{"compound": "HfZrMoAu intermetallic", "space_group": "F4̄3m, No. 216", "method": "DFT-HSE06", "theoretical energy band gap [eV]": 0.00}
{"compound": "barium platinum selenide (BaPtSe)", "space_group": "P6₃/mmc, No. 194", "method": "PET-OMAD-S (machine-learned potential)", "lowest zone-center optical phonon frequency (negative if imaginary) [1/cm]": 50.85}
{"compound": "AlBiSe3", "space_group": "C2/m", "method": "SCAN0", "theoretical energy band gap [eV]": 2.35}
{"compound": "magnesium zinc sulfide (MgZn₂S₃)", "space_group": "I4̄m2, No. 119", "method": "DFT-r2SCAN", "V/N [A^3/atom]": 20.5}
{"compound": "nickel oxide (NiO)", "space_group": "R3̄m, No. 166", "system": "-3% uniaxial strain along [1-100]", "method": "DFT-HSE06", "highest Γ-point phonon frequency of the simulation cell [1/cm]": 564.2, "max. atomic spin moment m_s [Bohr magnetons]": 1.696, "strain energy [meV/atom]": 6.927, "tension-positive uniaxial stress [GPa]": -8.003, "experiment": "unstrained NiO (rhombohedral, R-3m): ordered moment 2 μB (for Ni, neutron diffraction)"}
{"compound": "L12 AuAg₃", "space_group": "Pm3̄m, No. 221", "method": "DFT-PBEsol", "remark": "doubtful", "near-Fermi-level density of states (DOS, window half-width ≈ 0.2 eV) [states/eV per atom]": 0.307, "Fermi velocity averaged over the Fermi surface [10⁵ m/s]": 10.70}
{"compound": "HfPd₂Cu intermetallic", "space_group": "I4/mmm, No. 139", "method": "DFT-PBEsol", "lowest zone-center optical phonon frequency (negative if imaginary) [1/cm]": 139.3, "phonon-limited basal-plane resistivity at 300 K [μΩ·cm]": 10.79, "ρ_ph(300 K) along c [μΩ·cm]": 8.516, "electron-phonon coupling constant λ": 0.173, "mean free path l_e of conduction electrons at 300 K [nm]": 14.36}
{"compound": "Ag₂CuPS₄", "space_group": "I4̄, No. 82", "method": "DFT-r2SCAN", "V/N [A^3/atom]": 19.9}
{"compound": "scandium indium tungsten oxide (ScInWO₆)", "space_group": "P3̄1c, No. 163", "method": "r2SCAN+D3(BJ)-ATM", "average electron effective mass [m₀]": 1.13}
{"compound": "Ti₄CN", "space_group": "I4̄m2, No. 119", "method": "DFT-r2SCAN", "bulk resistivity at room temperature [μΩ·cm]": 28.7}
{"compound": "scandium niobium phosphide (ScNbP₂)", "space_group": "R3m, No. 160", "method": "SCAN", "V/N [A^3/atom]": 17.2}
{"compound": "magnesium titanium tin oxide (Mg₂TiSnO₆)", "space_group": "R3, No. 146", "method": "DFT-PBEsol", "V/N [A^3/atom]": 10.8}
{"compound": "NiCu₃ intermetallic", "space_group": "Cmmm, No. 65", "method": "DFT-PBEsol", "bulk resistivity at room temperature [μΩ·cm]": 2.9, "experiment": "Cu0.75Ni0.25 (alloy, Fm-3m): resistivity 30.6 μΩ cm (polycrystal, 293 K, annealed, nominal composition)"}
{"compound": "Cs₂NbO₃F", "space_group": "I4mm, No. 107", "system": "on the lattice of Rb2NbO3F", "method": "DFT-PBEsol", "theoretical E_g^dir [eV]": 2.490}
{"compound": "YMnIr2Al", "space_group": "I-4m2", "method": "MACE-MPA-0 (machine-learned potential)", "remark": "not the ground state", "modulus of rigidity (Hill average) [GPa]": 37.48, "VRH Young's modulus [GPa]": 102.3, "elastic stiffness c11 [GPa]": 167.0, "elastic stiffness c12 [GPa]": 92.80, "elastic stiffness c13 [GPa]": 111.0, "elastic stiffness c33 [GPa]": 176.5}
{"compound": "ZnCd3Al4As4O4", "space_group": "P1", "method": "DFT-PBEsol", "polycrystalline P-wave velocity [km/s]": 4.623, "isotropic aggregate V_S [km/s]": 2.148, "elastic Debye temperature θ_D [K]": 274.8}
{"compound": "tungsten aluminum germanide (W₆AlGe)", "space_group": "Pm3̄, No. 200", "method": "DFT-PBEsol", "lowest zone-center optical phonon frequency (negative if imaginary) [1/cm]": 111.2}
{"compound": "thallium indium bismuth sulfide (TlInBi₂S₄)", "space_group": "R3̄m, No. 166", "system": "2 + 2 superlattice", "method": "DFT-HSE06", "theoretical energy band gap [eV]": 0.49}
{"compound": "CrAg₅ intermetallic", "space_group": "Cmmm, No. 65", "method": "MS0", "formation energy per atom [eV/atom]": 0.11}
{"compound": "ScAgTe2", "space_group": "P3m1", "method": "DFT-HSE06", "theoretical energy band gap [eV]": 1.30}
{"compound": "sodium thallium indium iodide (Na₂TlInI₄)", "space_group": "P2/m, No. 10", "method": "MACE-MPA-0 (machine-learned potential)", "lowest zone-center optical phonon frequency (negative if imaginary) [1/cm]": 23.96}
{"compound": "K₅H₄I", "space_group": "Immm, No. 71", "method": "DFT-PBEsol", "formation energy per atom [eV/atom]": -0.44}
{"compound": "zinc titanium fluoride (ZnTiF₆)", "space_group": "Fm3̄m, No. 225", "system": "-1.5% biaxial strain in the (001) plane", "method": "PET-MAD-S 1.6 (machine-learned potential)", "strain energy [meV/atom]": 4.950, "half-trace of the in-plane stress tensor (compression negative) [GPa]": -3.786}
{"compound": "lanthanum scandium indium oxide (LaScIn₂O₆)", "space_group": "R3̄, No. 148", "system": "-0.8% uniaxial strain along [11-20]", "method": "DFT-r2SCAN", "lowest zone-center optical phonon frequency (negative if imaginary) [1/cm]": 104.2, "orientationally averaged electronic relative permittivity ε_r,∞": 3.876, "n_avg (long-wavelength limit, mean over directions)": 1.969}